{"formula": "Zn₄AgAu₂ (0001) surface", "sg": "R3̄m, No. 166", "case": "20.7-Å-thick slab", "xc": "r²SCAN+SOC", "calculated electronic band gap [eV]": 0.00}
{"formula": "Ti₃NSe (110) surface", "sg": "Cmcm, No. 63", "case": "9.2-Å-thick slab", "xc": "HSE", "calculated electronic band gap [eV]": 0.00}
{"formula": "Po₃Bi₂", "sg": "R3̄m, No. 166", "case": "2D slab, 1L", "xc": "HSEsol", "calculated electronic band gap [eV]": 0.79}
{"formula": "RuSbP (110) surface", "sg": "Pmn2₁, No. 31", "case": "10.6-Å-thick slab", "xc": "GGA-PBEsol", "calculated electronic band gap [eV]": 0.00}